DFT results

Formula; Space group; Case; Method; Remark; Result
trigonal Ni2Al3; P-3m1, no. 164; substitutional La on the Ni site, rich limits set by the pure elements or spontaneous vacancies, ignoring other compounds; optB86b-vdW on r2SCAN geometries; not checked against measurements; "solution energy (Ni-rich, La from bulk La) 2.96 eV; solution energy (Al-rich, La from bulk La) 1.42 eV"
cubic ruthenium monosilicide (RuSi); Pm-3m, no. 221; substitutional Ga on the Si site; r2SCAN meta-GGA; "not checked against measurements; may not be converged with the cell's size"; solution energy (against bulk Ga and bulk Si) 0.10 eV
hexagonal vanadium aluminum carbide (V2AlC); P63/mmc, no. 194; Fe at an interstitial site; PBEsol on r2SCAN geometries; not checked against measurements; solution energy (against bulk Fe) 2.90 eV
added B atom in a-MoN; -; relaxed from the largest voids, mean over sites; PBEsol on r2SCAN geometries; "not checked against measurements; a learned potential made the glass; an estimate, as the glass settled further at some sites"; solution energy (against bulk B) -0.44 eV
trigonal ditantalum nitride (Ta2N); P-31m, no. 162; P at an interstitial site, most stable site, P takes a site of N and pushes that atom out, P next to 6 Ta, host N displaced off the lattice sites, P taken from PH3 with release of H2; RPBE on rescaled r2SCAN geometries; "not checked against measurements; the lowest interstitial has a host atom off its site, which may take a high barrier to reach; in the undisturbed crystal it would dissolve less, bind to vacancies more strongly and perhaps move faster"; "solution energy (without zero-point energy) 2.48 eV; solution energy (with zero-point energy from r2SCAN) 2.34 eV"
added W atom in a-Si4O5N2; -; charge +1, Fermi level at mid-gap, mean over cells' lowest sites; PBEsol on r2SCAN geometries; "not checked against measurements; a learned potential made the glass"; "solution energy (against bulk W) 5.10 eV; solution energy (against a free W atom) -4.04 eV"
tetragonal Ru2Al3; I4/mmm, no. 139; substitutional Ir on the Ru site, rich limits set by the pure elements or spontaneous vacancies, ignoring other compounds; optB86b-vdW on r2SCAN geometries; not checked against measurements; "solution energy (Ru-rich, Ir from bulk Ir) -0.69 eV; solution energy (Al-rich, Ir from bulk Ir) -2.36 eV"
added Ge atom in a-Zr41Si11N48; -; relaxed from the largest voids, mean over sites; r2SCAN meta-GGA; "not checked against measurements; a learned potential made the glass; an estimate, as the glass settled further at some sites"; solution energy (against bulk Ge) 0.28 eV
cubic zirconium nitride (ZrN); Fm-3m, no. 225; S at an interstitial site, most stable site, S takes a site of N and pushes that atom out, S next to 6 Zr, host N displaced off the lattice sites, S taken from H2S with release of H2; PBEsol on rescaled r2SCAN geometries; "not checked against measurements; the lowest interstitial has a host atom off its site, which may take a high barrier to reach; in the undisturbed crystal it would dissolve less, bind to vacancies much more strongly and perhaps move faster; the small cell strains the interstitial, raising its energy"; "solution energy (without zero-point energy) 5.57 eV; solution energy (with zero-point energy from r2SCAN) 5.51 eV"
orthorhombic zirconium disilicide (ZrSi2); Cmcm, no. 63; P bound to the Zr vacancy, P next to 2 Si and 5 Zr, one Si atom moved from its own site to a site of Zr, including the vacancy's formation, P taken from P2 gas, removed Zr referred to the pure element; PBEsol on rescaled r2SCAN geometries; not checked against measurements; "solution energy (without zero-point energy) 2.85 eV; solution energy (with zero-point energy from r2SCAN) 2.88 eV"
hexagonal tantalum diboride (TaB2); P6/mmm, no. 191; Zn at an interstitial site; PBEsol on r2SCAN geometries; "not checked against measurements; it pushes an atom of B off its site"; solution energy (against bulk Zn) 7.58 eV
added Mo atom in a-Al3O3N; -; charge +4, Fermi level at mid-gap, mean over cells' lowest sites; r2SCAN+rVV10 on r2SCAN geometries; "not checked against measurements; a learned potential made the glass; the glass settled further in some cells"; "solution energy (against bulk Mo) 5.02 eV; solution energy (against a free Mo atom) -0.97 eV"
single Ag impurity atom in glassy SiO2 with 1 OH group to 6 Si; -; charge +1, Fermi level at mid-gap, mean over cells' lowest sites; PBEsol on r2SCAN geometries; "not checked against measurements; the glass is a bond-switching model"; "solution energy (against bulk Ag) 1.65 eV; solution energy (against a free Ag atom) -1.44 eV"
added K atom in a-Ta40W35Si25; -; relaxed from the largest voids, mean over sites; r2SCAN meta-GGA; "not checked against measurements; a learned potential made the glass"; solution energy (against bulk K) 5.95 eV
hexagonal titanium (Ti); P63/mmc, no. 194; substitutional Bi; RPBE on r2SCAN geometries; not checked against measurements; solution energy (against bulk Bi) 0.00 eV
TiAlN2; I41/amd; interstitial Ar, most stable site, Ar takes a site of N and pushes that atom out, Ar next to 3 Al and 5 N and 3 Ti, host N displaced off the lattice sites, Ar taken from Ar gas; PBEsol on rescaled r2SCAN geometries; "not checked against measurements; the small cell strains the interstitial, raising its energy"; "solution energy (without zero-point energy) 13.25 eV; solution energy (with zero-point energy from r2SCAN) 13.31 eV"
tetragonal Ti2CN; I41/amd, no. 141; B at an interstitial site, most stable site, B next to 1 N and 2 C and 1 Ti, B taken from α-rhombohedral B; r2SCAN+rVV10 on rescaled r2SCAN geometries; not checked against measurements; solution energy (without zero-point energy) 3.78 eV
Ti2AlN; P63/mmc; interstitial Os; RPBE on r2SCAN geometries; not checked against measurements; solution energy (against bulk Os) 1.89 eV
cubic scandium trialuminide (Al3Sc); Pm-3m, no. 221; substitutional Sb on the Sc site; PBEsol on r2SCAN geometries; not checked against measurements; solution energy (against bulk Sb and bulk Sc) 4.01 eV
interstitial W atom in phosphosilicate glass with P/Si ratio 1/8; -; charge +2, Fermi level at mid-gap, mean over cells' lowest sites; r2SCAN+rVV10 on r2SCAN geometries; "not checked against measurements; the glass is a bond-switching model"; "solution energy (against bulk W) 5.55 eV; solution energy (against a free W atom) -2.80 eV"
added Pd atom in a-TaB2; -; relaxed from the largest voids, mean over sites; RPBE on r2SCAN geometries; "not checked against measurements; a learned potential made the glass; the glass settled further at some sites"; solution energy (against bulk Pd) 0.73 eV
hexagonal Ti2AlC; P63/mmc, no. 194; F bound to the C vacancy, F next to 6 Ti, including the vacancy's formation, F taken from F2 gas, removed C referred to the pure element; RPBE on rescaled r2SCAN geometries; not checked against measurements; "solution energy (without zero-point energy) -0.75 eV; solution energy (with zero-point energy from r2SCAN) -0.72 eV"
orthorhombic titanium monosilicide (TiSi); Pnma, no. 62; Br at an interstitial site, most stable site, Br takes a site of Si and pushes that atom out, Br next to 5 Ti and 2 Si, host Si displaced off the lattice sites, Br taken from Br2 gas; r2SCAN meta-GGA; "not checked against measurements; the lowest interstitial has a host atom off its site, which may take a high barrier to reach; in the undisturbed crystal it would dissolve less, bind to vacancies more strongly and perhaps move faster; the small cell strains the interstitial, raising its energy"; "solution energy (without zero-point energy) 6.54 eV; solution energy (with zero-point energy) 6.57 eV"
cubic OsAl; Pm-3m, no. 221; substitutional Na on the Os site; RPBE on r2SCAN geometries; not checked against measurements; solution energy (against bulk Na and bulk Os) 2.29 eV
NiSi2; Fm-3m; interstitial Pt; r2SCAN meta-GGA; "not checked against measurements; it pushes an atom of Ni off its site"; solution energy (against bulk Pt) 1.07 eV
cubic Mo3Al; Pm-3n, no. 223; substitutional Sn on the Mo site, rich limits set by the pure elements or spontaneous vacancies, ignoring other compounds; optB86b-vdW on r2SCAN geometries; not checked against measurements; "solution energy (Mo-rich, Sn from bulk Sn) 2.25 eV; solution energy (Al-rich, Sn from bulk Sn) 1.94 eV"
hexagonal Ta5N6; P63/mcm, no. 193; substitutional Bi on the Ta site, the lowest of the inequivalent sites; PBEsol on r2SCAN geometries; not checked against measurements; solution energy (against bulk Bi and bulk Ta) 6.66 eV
tetragonal iridium oxide (IrO2); P42/mnm, no. 136; N bound to the O vacancy, N next to 3 Ir and 1 O, including the vacancy's formation, N taken from NH3 with release of H2, removed O referred to the pure element; PBEsol on rescaled r2SCAN geometries; not checked against measurements; "solution energy (without zero-point energy) 2.94 eV; solution energy (with zero-point energy from r2SCAN) 2.56 eV"
hexagonal tantalum nitride (TaN); P-6m2, no. 187; substitutional Y on the Ta site, rich limits set by the pure elements or spontaneous vacancies, ignoring other compounds; RPBE on r2SCAN geometries; not checked against measurements; "solution energy (Ta-rich, Y from bulk Y) 1.47 eV; solution energy (N-rich, Y from bulk Y) -0.42 eV"
tetragonal tungsten disilicide (WSi2); I4/mmm, no. 139; C bound to the W vacancy, C next to 5 Si, including the vacancy's formation, C taken from diamond, removed W referred to the pure element; r2SCAN+rVV10 on rescaled r2SCAN geometries; "not checked against measurements; vacancy energies converge slowly with the cell's size in this crystal"; solution energy (without zero-point energy) 6.09 eV
orthorhombic dimolybdenum carbide (Mo2C); Pbcn, no. 60; Pt at an interstitial site; optB86b-vdW on r2SCAN geometries; "not checked against measurements; a lower, disordered structure isn't counted"; solution energy (against bulk Pt) 5.36 eV
orthorhombic molybdenum mononitride (MoN); Pnma, no. 62; Be at an interstitial site; r2SCAN meta-GGA; "not checked against measurements; the perfect host can distort, which makes this less sure"; solution energy (against bulk Be) 2.02 eV